At the DFT-PBEsol level, monoclinic In$_2$Ga$_2$NAs$_3$ [Cm, No. 8] shows a formation energy of -0.14 eV/atom. According to DFT-PBEsol, Mo3Ru2Ni [P-6m2] has a formation energy of 0.09 eV/atom. At the r2SCAN+rVV10 level, orthorhombic Mo$_2$PtNi [Pmmm, No. 47] shows a formation energy of -0.14 eV/atom. According to DFT (r2SCAN), cubic K$_2$HfWO$_6$ [Fm$\bar{3}$m, No. 225] has a formation energy of -2.84 eV/atom. According to r2SCAN+D3(BJ)-ATM, δ-YH$_2$ has a formation energy of -0.84 eV/atom. As measured, it has a formation enthalpy of -225 kJ/mol. At the DFT (r2SCAN) level, rhombohedral Ga$_4$Al$_3$As$_3$Sb$_4$ [R3m, No. 160] shows a formation energy of -0.32 eV/atom. According to PET-OMAD-S (machine-learned potential), orthorhombic Ca$_6$Mg$_3$Ag$_2$Au [Cmmm, No. 65] has a formation energy of -0.27 eV/atom. According to DFT (LDA), tetragonal Sn$_2$SiGeO$_8$ [I$\bar{4}$m2, No. 119] has a formation energy of -2.06 eV/atom.